amorphous 2:1:1 indium-gallium-zinc oxide, O atom (neighbours Zn at 1.99 Å (which has 4 O), Ga at 2.03 Å (5 O), In at 2.13 Å (5 O), In at 2.15 Å (5 O)), defect-free, quenched sample 1, 1 eV broadening, energy scale calibrated to ZnO's measured peak by r2SCAN with half a core hole (remark: not checked against measurements; a learned potential made the glass) -> oxygen K-edge photoabsorption cross section at peak 1 of 4 1.14 Mb, O K-edge XAS peak cross-section (peak 2 of 4) 0.83 Mb, O K-edge NEXAFS cross section at the 3rd of 4 maxima 0.96 Mb, maximum cross-section of the 4th of 4 peaks in the O K-edge absorption spectrum 0.39 Mb
amorphous In-Ga-O with In:Ga = 3:1, O atom (neighbours In at 2.08 Å (which has 4 O), In at 2.09 Å (5 O), In at 2.63 Å (6 O); 3.28 Å from the defect) at an O vacancy (charge 0; the missing O was bonded to 3 In and 1 Ga; nearest metals In at 1.9 Å, In at 2.2 Å, In at 2.5 Å, Ga at 3.1 Å and Ga at 3.5 Å), 1 eV broadening, energy scale calibrated to ZnO's measured peak by r2SCAN with half a core hole (remark: not checked against measurements; a learned potential made the glass; it may ionize in a larger cell; includes a lasting rearrangement of the glass) -> oxygen K-edge photoabsorption cross section at peak 1 of 2 0.81 Mb, O K-edge XAS peak cross-section (peak 2 of 2) 0.85 Mb
amorphous 1:1:2 indium-gallium-zinc oxide, O atom (neighbours Ga at 1.83 Å (which has 4 O), Zn at 1.92 Å (4 O), Zn at 1.95 Å (4 O)), defect-free, quenched sample 4, 1 eV broadening, energy scale calibrated to ZnO's measured peak by LAK with a full core hole on r2SCAN geometries (remark: not checked against measurements; a learned potential made the glass) -> O K-edge XAS cross section at the maximum of the sole peak 1.00 Mb
amorphous InGaZnO<sub>4</sub>, O atom (neighbours Ga at 1.90 Å (which has 6 O), In at 2.03 Å (4 O), In at 2.09 Å (6 O)), defect-free, quenched sample 4, 1 eV broadening, energy scale calibrated to ZnO's measured peak by r2SCAN with a full core hole (remark: not checked against measurements; a learned potential made the glass) -> oxygen K-edge photoabsorption cross section at peak 1 of 3 0.66 Mb, O K-edge XAS peak cross-section (peak 2 of 3) 0.90 Mb, O K-edge NEXAFS cross section at the 3rd of 3 maxima 0.80 Mb
amorphous 4:1:1 indium-gallium-zinc oxide, O atom (neighbours In at 2.06 Å (which has 6 O), In at 2.07 Å (5 O), In at 2.18 Å (6 O)), defect-free, quenched sample 1, 1 eV broadening, energy scale calibrated to ZnO's measured peak by LAK with a full core hole on r2SCAN geometries (remark: not checked against measurements; a learned potential made the glass) -> oxygen K-edge photoabsorption cross section at peak 1 of 3 0.99 Mb, O K-edge XAS peak cross-section (peak 2 of 3) 0.67 Mb, O K-edge NEXAFS cross section at the 3rd of 3 maxima 0.50 Mb
amorphous 10:1:1 indium-gallium-zinc oxide, O atom (neighbours In at 2.09 Å (which has 5 O), In at 2.13 Å (4 O), Zn at 2.17 Å (4 O), In at 2.39 Å (5 O); 1.39 Å from the defect) at an O vacancy (charge +2; the missing O was bonded to 4 In; nearest metals In at 2.1 Å, In at 2.4 Å, In at 2.6 Å, In at 2.6 Å and Zn at 3.4 Å), 1 eV broadening, energy scale calibrated to ZnO's measured peak by LAK with a full core hole on r2SCAN geometries (remark: not checked against measurements; a learned potential made the glass) -> oxygen K-edge photoabsorption cross section at peak 1 of 3 1.27 Mb, O K-edge XAS peak cross-section (peak 2 of 3) 0.63 Mb, O K-edge NEXAFS cross section at the 3rd of 3 maxima 0.35 Mb
amorphous In-Ga-Zn oxide (In:Ga:Zn = 4:2:3), O atom (neighbours Zn at 1.89 Å (which has 4 O), In at 2.04 Å (5 O), In at 2.05 Å (5 O)), defect-free, quenched sample 3, 1 eV broadening, energy scale calibrated to ZnO's measured peak by r2SCAN with half a core hole (remark: not checked against measurements; a learned potential made the glass) -> oxygen K-edge photoabsorption cross section at peak 1 of 6 0.78 Mb, O K-edge XAS peak cross-section (peak 2 of 6) 0.88 Mb, O K-edge NEXAFS cross section at the 3rd of 6 maxima 0.90 Mb, maximum cross-section of the 4th of 6 peaks in the O K-edge absorption spectrum 0.87 Mb, maximum cross-section of the 5th of 6 peaks in the O K-edge absorption spectrum 0.44 Mb, maximum cross-section of the 6th of 6 peaks in the O K-edge absorption spectrum 0.40 Mb
amorphous 5:1:3 indium-gallium-zinc oxide, O atom (neighbours In at 2.07 Å (which has 6 O), Zn at 2.15 Å (5 O), In at 2.23 Å (6 O), In at 2.34 Å (6 O)), defect-free, quenched sample 2, 1 eV broadening, energy scale calibrated to ZnO's measured peak by LAK with a full core hole on r2SCAN geometries (remark: not checked against measurements; a learned potential made the glass) -> oxygen K-edge photoabsorption cross section at peak 1 of 2 0.92 Mb, O K-edge XAS peak cross-section (peak 2 of 2) 0.65 Mb
amorphous 3:1:2 indium-gallium-zinc oxide, O atom (of a hydroxyl; neighbours Zn at 1.97 Å (which has 5 O), In at 2.31 Å (5 O), In at 2.34 Å (5 O); H at 0.998 Å; 1.0 Å from the defect) at interstitial H (charge +1; as a hydroxyl; nearest metals Zn at 2.3 Å, Zn at 2.3 Å, In at 2.6 Å, In at 2.9 Å and In at 3.0 Å), 1 eV broadening, energy scale calibrated to ZnO's measured peak by LAK with a full core hole on r2SCAN geometries (remark: not checked against measurements; a learned potential made the glass) -> oxygen K-edge photoabsorption cross section at peak 1 of 4 0.86 Mb, O K-edge XAS peak cross-section (peak 2 of 4) 0.98 Mb, O K-edge NEXAFS cross section at the 3rd of 4 maxima 1.17 Mb, maximum cross-section of the 4th of 4 peaks in the O K-edge absorption spectrum 0.34 Mb
amorphous 1:3:6 indium-gallium-zinc oxide, O atom (neighbours Ga at 1.81 Å (which has 4 O), Zn at 1.88 Å (4 O), Zn at 1.91 Å (4 O); 2.96 Å from the defect) at an O vacancy (charge +2; the missing O was bonded to 1 Ga and 3 Zn; nearest metals Zn at 2.0 Å, Zn at 2.5 Å, Zn at 2.7 Å, Ga at 2.8 Å and Ga at 3.1 Å), 1 eV broadening, energy scale calibrated to ZnO's measured peak by r2SCAN with a full core hole (remark: not checked against measurements; a learned potential made the glass; includes a lasting rearrangement of the glass) -> oxygen K-edge photoabsorption cross section at peak 1 of 3 0.92 Mb, O K-edge XAS peak cross-section (peak 2 of 3) 0.80 Mb, O K-edge NEXAFS cross section at the 3rd of 3 maxima 0.53 Mb
amorphous In-Ga-Zn oxide (In:Ga:Zn = 1:3:2), mean spectrum of 8 random O atoms, defect-free, quenched sample 3, 1 eV broadening, energy scale calibrated to ZnO's measured peak by r2SCAN with half a core hole (remark: not checked against measurements; a learned potential made the glass) -> oxygen K-edge photoabsorption cross section at peak 1 of 3 0.99 Mb, O K-edge XAS peak cross-section (peak 2 of 3) 0.90 Mb, O K-edge NEXAFS cross section at the 3rd of 3 maxima 0.85 Mb
amorphous In-Ga-O with In:Ga = 1:1, O atom (neighbours Ga at 1.86 Å (which has 5 O), In at 2.05 Å (5 O), In at 2.24 Å (6 O)), defect-free, quenched sample 3, 1 eV broadening, energy scale calibrated to ZnO's measured peak by r2SCAN with half a core hole (remark: not checked against measurements; a learned potential made the glass) -> oxygen K-edge photoabsorption cross section at peak 1 of 4 0.83 Mb, O K-edge XAS peak cross-section (peak 2 of 4) 1.14 Mb, O K-edge NEXAFS cross section at the 3rd of 4 maxima 0.97 Mb, maximum cross-section of the 4th of 4 peaks in the O K-edge absorption spectrum 0.52 Mb
amorphous 1:1:4 indium-gallium-zinc oxide, O atom (neighbours Ga at 1.91 Å (which has 4 O), Ga at 1.91 Å (4 O), Zn at 2.08 Å (4 O), In at 2.31 Å (5 O)), defect-free, quenched sample 2, 1 eV broadening, energy scale calibrated to ZnO's measured peak by LAK with a full core hole on r2SCAN geometries (remark: not checked against measurements; a learned potential made the glass) -> O K-edge XAS cross section at the maximum of the sole peak 1.35 Mb
amorphous In-Zn-O with In:Zn = 1:3, O atom (neighbours Zn at 2.08 Å (which has 5 O), Zn at 2.09 Å (5 O), In at 2.10 Å (5 O), In at 2.12 Å (5 O)), defect-free, quenched sample 2, 1 eV broadening, energy scale calibrated to ZnO's measured peak by LAK with a full core hole on r2SCAN geometries (remark: not checked against measurements; a learned potential made the glass) -> oxygen K-edge photoabsorption cross section at peak 1 of 3 0.67 Mb, O K-edge XAS peak cross-section (peak 2 of 3) 0.67 Mb, O K-edge NEXAFS cross section at the 3rd of 3 maxima 0.91 Mb